Calculated properties

When an ordered monolayer of C6H6O (R-OH → RO* + ½ H2, R = phenyl) on clean tantalum (110) surface (4.35 molecules per nm², 2 per cell) is calculated with rev-vdW-DF2 (remark: a ring has leant over, and binds through its carbons), the average number of molecule–surface bonds is 8.5 per molecule, the average adsorbate–substrate bond length d(O–Ta) is 2.23 Å and the average adsorbate–substrate bond length d(C–Ta) is 2.44 Å.
When P-for-Si substitution near the Si3N4/Si(001) interface (1.2 Å into the Si from interface 1) is calculated with HSE06 (remark: one site in one model; one charge is only metastable; this method missed its lab check), the ε(+1/0) − E_VBM, Si is 1.51 eV, the ε(+1/-1) − E_VBM, Si is 1.39 eV and the ε(0/-1) − E_VBM, Si is 1.28 eV.
When a Ga atom (bonded to 4 O; 3.35 Å from the defect) at two interstitial H from a split H2 (charge 0; as one H on metal and a hydroxyl; the metals nearest to either H are Zn at 1.6 Å, Ga at 2.4 Å, Zn at 2.5 Å, Ga at 2.6 Å and Zn at 2.7 Å) in amorphous InGaZnO4 of low density (5.53 g/cm³) is calculated with HSE06 on r2SCAN geometries (remark: such values missed their lab check; a learned potential made the glass), the NQCC C_Q for Ga-71 is -20.1 MHz.
We ran LAK ΔSCF on r2SCAN geometries on an O atom (neighbours Ga at 1.87 Å (which has 4 O), Ga at 1.92 Å (4 O), Ga at 1.92 Å (4 O); 2.08 Å from the defect) at an O vacancy (charge +2; the missing O was bonded to 4 Ga; nearest metals Ga at 2.0 Å, Ga at 2.1 Å, Ga at 2.3 Å, Ga at 2.4 Å and Ga at 3.6 Å) in amorphous Ga-Zn mixed oxide with a molar Ga-to-Zn ratio of 5:1 (remark: not checked against measurements; a learned potential made the glass; without the cell's charged background, about 0.2 eV higher per unit of positive charge) and found that its EB(O 1s) − ⟨EB(O 1s, defect-free film)⟩ is 0.87 eV.
We ran r2SCAN+rVV10//rev-vdW-DF2 on the elementary step MoO2Br2* → MoO2Br* + Br* on the Si termination of Mo3Si(110) at 17.7 nm⁻² Mo precoverage (1.35 nm² cell) (remark: the same calculation in rev-vdW-DF2 missed its lab check on clean surfaces' barriers) and found that its transition-state energy relative to the gas-phase reactant is -8.24 eV.
We ran rev-vdW-DF2 on Ni(cyclo[CCHCHCHCH])(NO) at the Al-terminated Ni2Al3(10-11) surface (remark: this method missed its lab check; some starts fell apart, so it may be short-lived) and found that its E_form (ref. Ni(s), CH4(g), NH3(g), H2O(g), H2(g)) is 6.29 eV.
We ran PBE0-D3(BJ)/SMD//B3LYP-D4 with no outer waters on the aqueous conversion of [WO2(C7H4O3)(OH)(H2O)]⁻ (distorted octahedral, singlet, ligand bound by 1 carboxyl O and 1 phenolic O) to [WO2(C7H4O3)(OH)]⁻ (trigonal bipyramidal, singlet, ligand bound by 1 carboxyl O and 1 phenolic O) (balanced by liquid water; ligand, in any protonation state: salicylate) (remark: not checked against measurements) and found that its Gibbs energy change under standard-state conditions at 25 °C is -3.6 kJ mol⁻¹.
We ran r2SCAN molecular dynamics on one impact of a neutral 25 eV Ar atom on initially bare TiN(100), after 11.2 exchanges per nm² of N for 2 O (incident along the normal, aimed at a point 0.1 Å from the highest Ti atom, on a line that passes 0.10 Å from Ti at the top and 1.69 Å from O 0.4 Å above the top, slab at 0 K, at the moment of the greatest force on the projectile) (remark: one trajectory, not a mean) and found that its force on the bombarding species is 54.2 eV/Å, its rNN(projectile–Ti) is 1.53 Å, its depth of the impinging particle referenced to the topmost atom of the host (positive downwards) is -1.42 Å and its kinetic energy of the projectile is 5.23 eV.
We ran r2SCAN+rVV10//rev-vdW-DF2 on the surface reaction SiH4_ads → SiH3_ads + H_ads on Mo(321) with 7.2 × 10¹⁴ cm⁻² of preadsorbed Cl (1.11 nm² cell) (remark: not checked against measurements; an adsorbed state may be short-lived; it may split as it lands) and found that its reaction energy E_rxn, non-interacting separate adsorbates is -1.68 eV.
When the gas-phase dissociative electron attachment e⁻ + Hf(NMe2)3(O2CH) → Hf(NMe2)2(O2CH)⁻ + NMe2 is calculated with PBE0-D3(BJ)//ωB97X-D3(BJ) (remark: not checked against measurements), the thermochemical threshold Eth(0 K) is 3.74 eV.
We ran binary-encounter-Bethe (BEB) theory on G0W0 levels//ωB97X-D3(BJ) on gaseous Ru(acac)2(CO)2 (name: bis(acetylacetonato)dicarbonylruthenium) (remark: not checked against measurements) and found that its ionization rate constant Kiz for Maxwellian electrons at Te = 2 eV is 1.4e-15 m³/s, its ionization rate constant Kiz for Maxwellian electrons at Te = 3 eV is 9.7e-15 m³/s, its ionization rate constant Kiz for Maxwellian electrons at Te = 5 eV is 5.8e-14 m³/s and its ionization rate constant Kiz for Maxwellian electrons at Te = 10 eV is 3e-13 m³/s.
We ran PBEsol on Mg_Nb at the 1/2⟨111⟩ screw dislocation in niobium (Nb) (Im-3m, No. 229) (Burgers vector 1/2⟨111⟩, line along ⟨111⟩, one defect per 8.5 Å of line) and found that its shortest interatomic distance to Mg at the core is 2.80 Å, its Löwdin charge on Mg at the dislocation core is 1.16 e, its core-centre distance of the minimum-energy site is 1.4 Å and its percentage excess in Voronoi volume at its preferred site in the pristine core is 2.8 %.
We ran ωB97M-V/C-PCM//B3LYP-D4 on neutral hydrolysis of the Si-O bond of Si(CH2NH2)(OH)2-OSiH3 in water (cluster model of a low-k film or silane monolayer) (3 further explicit waters, in pure water, associative path) (remark: this method missed its lab check; the change with temperature is unreliable) and found that its log10(k_Eyring/s⁻¹) per bond at 80 °C in pure water is 3.7 and its log10(k_Eyring/s⁻¹) per bond at 160 °C in pure water is 3.7.
We ran RPBE on Ru (Fm-3m) (in biaxial tension in (111), equal strains in the plane, free along its normal) (remark: past the first instability in r2SCAN) and found that its true stress averaged over the two in-plane directions at ε_biax = 4% is 21.4 GPa, its true stress averaged over the two in-plane directions at ε_biax = 6% is 28.4 GPa, its true stress averaged over the two in-plane directions at ε_biax = 8% is 33.4 GPa, its true stress averaged over the two in-plane directions at ε_biax = 10% is 36.8 GPa, its true stress averaged over the two in-plane directions at ε_biax = 12% is 38.7 GPa and its true stress averaged over the two in-plane directions at ε_biax = 14% is 39.1 GPa.
When an O atom (bonded to 4 Zn; 2.97 Å from the defect) at two interstitial H from a split H2 (charge 0; as one H on metal and a hydroxyl; the metals nearest to either H are Zn at 1.7 Å, Zn at 1.8 Å, Ga at 2.3 Å, Zn at 2.5 Å and In at 2.7 Å) in non-crystalline In–Ga–Zn oxide with [In]:[Ga]:[Zn] = 1:3:6 is calculated with HSE06 on r2SCAN geometries (remark: such values missed their lab check; a learned potential made the glass), the NQCC C_Q for ¹⁷O is -1.96 MHz.
We ran r2SCAN + T-matrix and Boltzmann transport on the point defect Fe_Si in 4H-silicon carbide (P63mc, No. 186) (4H polytype, hexagonal (h) Si site, charge +2, 2 unpaired electrons, no free-carrier scattering, averaged over directions) (remark: this method missed its lab check on dopants that give free carriers; the defect's scattering is probably a little low; leaves out scattering by the defect's spin or reorientation) and found that its defect density required to reduce the lattice thermal conductivity by 10% at 300 K is 6.7e+18 cm^-3 and its defect density required to reduce the lattice thermal conductivity by 50% at 300 K is 1.3e+20 cm^-3.
When Br trapped at a vacancy of N in WN (Pm-3m) (Br next to 4 W and 8 N) is calculated with r²SCAN (remark: rough, from a coarse k-mesh), the relaxation volume ΔV_rel is 15.6 Å^3.
When the etch step (*Ge)GeCl3 → *GeCl + GeCl2(g) (GeCl2 leaving; once the site has reacted with 2 HCl) on Ge(100)-(2×1), with one H on each dimer atom (1.28 nm² cell) is calculated with HSE06-D3(BJ)//r2SCAN+rVV10 with a ωB97M-V cluster correction (remark: r2SCAN+rVV10 missed its lab check on barriers), the kinetic barrier is 0.87 eV and the overall Ea (max. rise from any state to a later one, incl. desorption) is 1.09 eV.
When AlAs (F-43m) with C on 6.25% of the Al sites (1.4×10²¹ cm⁻³) (periodic array of neutral dopants, at the undoped r2SCAN lattice, no spin-orbit coupling) is calculated with HSE06 on r2SCAN geometries (remark: not checked against measurements), the net magnetisation per impurity atom is 0.86 μB, the on-site magnetic moment of carbon is 0.10 μB and the mag. moment on the atoms bonded to C is 0.17 μB.
When a single Cl adatom on Ag(110) is calculated with transition-state theory on PBEsol with r2SCAN+rVV10's prefactor (remark: the same calculation in r2SCAN+rVV10 missed its lab check on barriers; only a scale, as the barrier is under 3 kT), the k_hop,2 per path, second-easiest direction (T = 25 °C) is 4.3e+10 s⁻¹, the k_hop,2 per path, second-easiest direction (T = 100 °C) is 5.7e+10 s⁻¹, the k_hop,2 per path, second-easiest direction (T = 250 °C) is 7.8e+10 s⁻¹ and the k_hop,2 per path, second-easiest direction (T = 400 °C) is 9.2e+10 s⁻¹.
When the reaction Hf* + 4 F* + 3 Htfac(g) → Hf vacancy + HfF(tfac)3(g) + 3 HF(g) (tfac = trifluoroacetylacetonate) at a top Hf atom (originally bonded to 6 F; already out on the surface, 6.3 Å from its lattice site) on fluorinated m-HfO2(-111) with 18.3 F/nm² (in a rebuilt form of the surface, 1.31 nm² cell) is calculated with RPBE//r2SCAN+rVV10 (remark: r2SCAN+rVV10 missed its lab check on which materials etch; the surface has many rebuilt forms, and lower ones may exist; the surface is metastable, as it has a lower form), the overall ΔE per removed atom is 1.83 eV.
When the gas-phase abstraction SiH2I2 + GeH3 → SiH2I + GeH3I is calculated with ωB97X-D3(BJ), the activation entropy ΔS‡ at 298 K and 1 bar for the doublet pathway from isolated reactants is -127.4 J/(mol K) and the ZPVE term in the enthalpy barrier for the doublet channel with respect to infinitely separated reactants is 2.3 kJ mol⁻¹.
We ran PW6B95-D3(BJ)//ωB97X-D3(BJ) on the oxidative addition reaction RhH(CO)3 + CH3CH2I → RhH(C2H5)I(CO)3 in the gas phase (remark: the same calculation in ωB97M-V missed its lab check on transition metals' reaction enthalpies) and found that its enthalpy of reaction at 298 K is -49.4 kJ mol⁻¹.
When the reaction of SiF3(OGa(OH)2(H2O)) with HF in water to yield SiF4 and Ga(OH)3(H2O) (undissociated molecules at 1 mol/L in pure water, no explicit solvent) is calculated with ωB97M-V/C-PCM//B3LYP-D4 (remark: checked against only a few measurements), the reaction Gibbs energy ΔrG at 25 °C is 11.6 kJ mol⁻¹.